First-principles data

[PBEsol on r2SCAN geometries] Pt atom occupying an Ru site in amorphous Ru₈₀P₂₀, arithmetic mean over sites (remark: not checked against measurements; a learned potential made the glass; sites were chosen for an easy hop of the host's atom): E_b(solute–V_Ru), neighbouring pair, positive for attraction = 0.25 eV, vacancy-mediated migration barrier into an adjacent Ru vacancy = 0.97 eV
[PBEsol on r2SCAN geometries] Pd on Ru's site in amorphous Ru80P20, mean over sites (remark: not checked against measurements; a learned potential made the glass; sites were chosen for an easy hop of the host's atom): E_b(solute–V_Ru), neighbouring pair, positive for attraction = 0.26 eV, vacancy-mediated migration barrier into an adjacent Ru vacancy = 0.76 eV
[PBEsol on r2SCAN geometries] B atom occupying an Ru site in amorphous Ru₃₇Ta₃₇N₂₆, arithmetic mean over sites (remark: not checked against measurements; a learned potential made the glass; only 1 site gave a value; sites were chosen for an easy hop of the host's atom): E_b(solute–V_Ru), neighbouring pair, positive for attraction = 0.57 eV, vacancy-assisted diffusion activation energy measured from the Ru self-diffusion value (difference of migration barriers, less the binding to the vacancy) = -0.92 eV
[r2SCAN] Hf atom occupying an Ru site in amorphous Ru₅₀Ti₅₀, arithmetic mean over sites (remark: not checked against measurements; a learned potential made the glass; only 2 sites gave a value; sites were chosen for an easy hop of the host's atom): E_b(solute–V_Ru), neighbouring pair, positive for attraction = -0.23 eV
[r2SCAN] Y atom occupying an Ru site in amorphous Ru₇₀Ta₃₀, arithmetic mean over sites (remark: not checked against measurements; a learned potential made the glass; some hops differ from the host atom's; only 1 site gave a value; sites were chosen for an easy hop of the host's atom): E_b(solute–V_Ru), neighbouring pair, positive for attraction = 2.12 eV